Calculated properties

At the DFT-HSE06 level, YGaSiGe in P4/mmm (2 + 2 superlattice) shows a calculated band gap of 0.00 eV.
At the HSEsol level, ordered MnCoSi<sub>0.5</sub>Ge<sub>0.5</sub> in P-6m2 (1 + 1 superlattice) shows a calculated band gap of 0.00 eV.
At the DFT-HSE06 level, MoRuSi in P-6m2 shows a calculated band gap of 0.00 eV.
According to DFT-r2SCAN, intermetallic Au<sub>2</sub>InSn in P-3m1 (2 + 2 superlattice) has a calculated band gap of 0.00 eV.
At the v2-sregTM level, intermetallic CoCuPtAl<sub>2</sub> in Pmn2<sub>1</sub> (2 + 2 superlattice) shows a calculated band gap of 0.00 eV.
According to v2-sregTM, intermetallic W<sub>2</sub>RuAg in P4/mmm has a calculated band gap of 0.00 eV.
At the DFT-PBEsol level, MoAsP in Pca2<sub>1</sub> (2 + 2 superlattice) shows a calculated band gap of 0.00 eV.
At the DFT-HSE06 level, intermetallic ZnCoPd<sub>6</sub> in P-3m1 (2 + 2 superlattice) shows a calculated band gap of 0.00 eV.
According to DFT-PBEsol, TaNbMn2Fe2 in Imm2 (1 + 1 superlattice) has a calculated band gap of 0.00 eV.
At the DFT-r2SCAN level, intermetallic ZrTaV<sub>4</sub> in Pmma (2 + 2 superlattice) shows a calculated band gap of 0.00 eV.
At the HISS level, full-Heusler Co<sub>2</sub>FeAl shows a calculated band gap of 0.00 eV.
According to DFT-HSE06, Li2YAg in F-43m has a calculated band gap of 0.00 eV.
At the DFT-PBEsol level, matlockite-type BaFI in P4/nmm shows a calculated band gap of 3.74 eV.
At the DFT-HSE06 level, Ca4Mg3Cd in Im-3m shows a calculated band gap of 0.00 eV.
According to DFT-HSE06, ordered Sr<sub>0.5</sub>Ca<sub>0.5</sub>O in P-3m1 (3 + 3 superlattice) has a calculated band gap of 4.82 eV.
According to DFT (LDA), 4H-SiC in P63mc has a calculated band gap of 2.18 eV. In experiments on it, the band gap is 3.26 eV (4H, 300 K).
At the HSE06+D3 level, strontium astatide in P-3m1 shows a calculated band gap of 3.80 eV.
At the DFT-PBEsol level, Ti<sub>2</sub>Tc<sub>2</sub>NiPdAl<sub>2</sub> in P-4m2 (1 + 1 superlattice) shows a calculated band gap of 0.00 eV.
At the DFT-PBEsol level, vanadium molybdenum manganese germanide (VMoMnGe) in F-43m (remark: not the ground state) shows a calculated band gap of 0.00 eV.
According to DFT-HSE06, YAgTe2 in P-3m1 has a calculated band gap of 1.23 eV.
According to DFT-HSE06, tetragonal scheelite bismuth vanadate has a calculated band gap of 3.39 eV.
According to DFT-PBEsol, NbCrN in P4/nmm has a calculated band gap of 0.00 eV.
At the HSE12+SOC level, barium silver sulfide (BaAgS<sub>2</sub>) in Cmcm shows a calculated band gap of 0.00 eV.
At the SCAN+rVV10 level, intermetallic CaMgCu<sub>2</sub> in P4/mmm shows a calculated band gap of 0.00 eV.